Calculated properties

Sc4Pt2PdAg in R-3m, neutral Sc-on-Ag antisite, 32-atom cell by r²SCAN → average outward movement of the atoms coordinating the defect site 0.082 Å, maximum atomic displacement in the host lattice 0.180 Å
As1 Os1 Zr1 in P31m, No. 157, Sb substituting for As (next to 6 Os and 3 Zr), 1 of 9 replaced by MS-B86bl (remark: doubtful: it includes the strain energy of another functional's geometry) → energy of substitution 1.03 eV
hexagonal close-packed nickel, (10$\bar{1}$1) facet, slab thickness = 5.6 Å by vdW-DF2 → theoretical E$_g$ 0.00 eV; vs lab value: bulk Ni (Fm-3m): band gap = 0 eV (a metal, no gap)
La2 Pd3 Si3 in Pmmn, No. 59, Pt substituting for Pd (site 1 of 3), 1 of 12 replaced by r²SCAN → energy of substitution -0.45 eV
USbS in P4/nmm, (100) surface, 6.0 Å film by DFT-LDA → density of states N(E) averaged over approximately E$_F$ ± 0.2 eV 2.304 states/eV per atom, spin polarisation in the vicinity of the Fermi level 84.45 %, largest on-site spin moment 1.894 Bohr magnetons
In1 La2 Pd3 Sn4 in P$\bar{4}$m2, No. 115 by HSE12s → density of states N(E) averaged over approximately E$_F$ ± 0.4 eV 0.332 states/eV per atom
Ag9 Cu2 Ti16 in C2/m, No. 12, near configuration by r²SCAN → minimum Cu–Cu separation 2.607 Å
YClBr2 in C2/m by rVV10 (remark: doubtful) → conduction-band effective mass 1.20 m0
BaZn2Al in R3m, neutral Ba vacancy, 32-atom cell by r²SCAN → density of states N(E) averaged over approximately E$_F$ ± 0.4 eV 0.530 states/eV per atom
CeAl2Ge2 in P-3m1, (11-20) surface, 8.5 Å film by r²SCAN (remark: doubtful) → net magnetization 0.32 Bohr magnetons per atom
L12 TiPt$_3$, Bi substituting for Pt, 1 of 24 replaced by MS-PBEl → density of states N(E) averaged over approximately E$_F$ ± 0.4 eV 0.772 states/eV per atom
Al1 Co2 Ta2 in P4/mbm, No. 127, (100) facet, slab thickness = 13.6 Å by OFR2 (remark: doubtful: it includes the strain energy of another functional's geometry) → specific surface energy 2.82 J m-2
Y8P3Se4S in R-3m, neutral P interstitial, 32-atom cell by GGA-PBEsol → density of states N(E) averaged over approximately E$_F$ ± 0.4 eV 0.264 states/eV per atom
Ca1 Ir1 O4 in P2$_1$/c, No. 14 by HSE12s → density of states N(E) averaged over approximately E$_F$ ± 0.4 eV 0.116 states/eV per atom, spin polarisation in the vicinity of the Fermi level 80.87 %, largest on-site spin moment 0.452 Bohr magnetons
Nb1 Ni1 Sn1 in F$\bar{4}$3m, No. 216, neutral vacant Ni site, 24-atom supercell by r²SCAN → density of states N(E) averaged over approximately E$_F$ ± 0.4 eV 0.680 states/eV per atom
La2Pd4CuGa3 in P-4m2, neutral Ga-on-Pd antisite (site 2 of 3), 30-atom cell by HSE → density of states N(E) averaged over approximately E$_F$ ± 0.4 eV 0.502 states/eV per atom